compound & symmetry & case & method & electronic density of states near the Fermi level (within about 0.4 eV) [states/eV per atom] \\
\hline
WNb6C2N5 & No. 1 & neutral N vacancy defect (VN) (site 3 of 5), 28-atom cell & DFT (r2SCAN) & 0.262 \\